DFT results

HgPt2Se3 [No. 164], lithium incorporated on the platinum sublattice (4-fold site), substitution level 1/12 / r²SCAN / substitution energy: 0.3 eV
Ba2Hg3O14Pd7 [No. 12], tin incorporated on the palladium sublattice (site 4 of 4), substitution level 1/7 / r²SCAN (remark: doubtful: it includes the strain energy of another functional's geometry) / substitution energy: -0.9 eV
GaAlP2 [P-4m2], Ge substituting for Al, 1 in 8 / r2SCAN+D3(BJ) / substitution energy: 2.4 eV
SbNbTe4 [P2/m], Sn substituting for Nb, 1 in 4 / PBEsol / substitution energy: 0.5 eV
In3Ga3PAs5 [R3], Cd substituting for In (site 3 of 3), 1 in 12 / PBEsol / substitution energy: 0.7 eV
GaP, lead incorporated on the gallium sublattice, substitution level 1/16 / PET-OMat-S (machine-learned potential) / substitution energy: 1.9 eV
AlB2-type B2Y, sulfur incorporated on the boron sublattice, substitution level 1/16 / PBEsol (remark: doubtful) / substitution energy: -1.1 eV
hexagonal In2S4Zn [No. 186], gallium incorporated on the zinc sublattice, substitution level 1/6 / PBE+D3(BJ) / substitution energy: 0.0 eV